- a shorted capacitor of wurtzite Al0.67Sc0.33N (0001) between Pt(111) electrodes, 8 cation planes thick, ordered alloy with zigzag chains of the rarer cation, fcc Pt strained to fit the film, abrupt single-domain model, with 1/3 N removed and 1/3 O added for each outermost cation at its top interface: TASK on r2SCAN+rVV10 geometries (remark: not checked against measurements; such voltages were far off in lab checks, mostly with the wrong sign) built-in voltage V$_{bi}$ (top minus bottom electron barrier, D = 0) -0.31 V
- orthorhombic (Pca2_1) Hf$_{0.5}$Zr$_{0.5}$O$_2$(001) ferroelectric capacitor with W(110) electrodes at zero bias, ordered-alloy slab of 8 cation planes, bcc W strained to fit the slab, abrupt single-domain approximation, polarization with respect to cubic fluorite, 1/2 F introduced per terminating cation at the upper interface: RPBE on r2SCAN+rVV10 geometries (remark: not checked against measurements; such voltages were far off in lab checks, mostly with the wrong sign) built-in voltage V$_{bi}$ (top minus bottom electron barrier, D = 0) -0.09 V
- a shorted capacitor of polar (Pca21) Hf0.5Zr0.5O2 (111) between Ru(0001) electrodes, 6 cation planes thick, ordered alloy, hcp Ru strained to fit the film, abrupt single-domain model, polarization counted from cubic fluorite, with 1/4 O removed for each outermost cation at its top interface: PBEsol on r2SCAN+rVV10 geometries (remark: not checked against measurements; such voltages were far off in lab checks, mostly with the wrong sign) built-in voltage V$_{bi}$ (top minus bottom electron barrier, D = 0) -0.13 V
- a shorted capacitor of polar (Pca21) Hf0.5Zr0.5O2 (001) between Mo(110) electrodes, 8 cation planes thick, ordered alloy, bcc Mo strained to fit the film, abrupt single-domain model, polarization counted from cubic fluorite, with 1/2 H added for each outermost cation at its top interface: TASK on r2SCAN+rVV10 geometries (remark: not checked against measurements; such voltages were far off in lab checks, mostly with the wrong sign) built-in voltage V$_{bi}$ (top minus bottom electron barrier, D = 0) 0.14 V
- shorted MIM capacitor with a wurtzite Al$_{0.67}$Sc$_{0.33}$N(0001) dielectric and Al(111) electrodes, 8 cation planes thick, ordered alloy with zigzag chains of the rarer cation, fcc Al strained to fit the film, abrupt single-domain model, with 1/3 O added for each outermost cation at its top interface: LDA on r2SCAN+rVV10 geometries (remark: not checked against measurements; an electrode reconstructed; such voltages were far off in lab checks, mostly with the wrong sign) built-in voltage V$_{bi}$ (top minus bottom electron barrier, D = 0) 0.36 V
- a shorted capacitor of tetragonal (P4mm) PbTiO3 (001) between Pt(001) electrodes, 17 cation planes thick, ending in TiO2, fcc Pt strained to fit the film, abrupt single-domain model, with Hf in place of all the outermost cations at its top interface: PBEsol on r2SCAN+rVV10 geometries (remark: not checked against measurements; a band edge may be pinned at the Fermi level; such voltages were far off in lab checks, mostly with the wrong sign) built-in voltage V$_{bi}$ (top minus bottom electron barrier, D = 0) 0.31 V
- metal-ferroelectric-metal stack of (001)-oriented P4mm KNbO$_3$ and Al(001) electrodes at zero bias, 16 cation planes thick, ending in NbO2 below and KO above, fcc Al strained to fit the film, abrupt single-domain model: RPBE on r2SCAN+rVV10 geometries (remark: not checked against measurements; an electrode reconstructed; sensitive to the k-mesh; carriers spilled into the film in r2SCAN+rVV10, so barriers and fields reflect a pinned band edge, not the interface; such voltages were far off in lab checks, mostly with the wrong sign) built-in voltage V$_{bi}$ (top minus bottom electron barrier, D = 0) 0.23 V
- tetragonal BaTiO$_3$(001) film (space group P4mm) between two short-circuited RuO$_2$-terminated SrRuO$_3$(001) electrodes, 17 cation planes thick, ending in BaO, cubic perovskite SrRuO3 strained to fit the film, abrupt single-domain model, with Ca in place of all the outermost cations at its top interface: LDA on r2SCAN+rVV10 geometries (remark: not checked against measurements; sensitive to spin; a band edge may be pinned at the Fermi level; a band edge is near the Fermi level in r2SCAN+rVV10, so carriers may spill into the film; such voltages were far off in lab checks, mostly with the wrong sign) built-in voltage V$_{bi}$ (top minus bottom electron barrier, D = 0) 0.05 V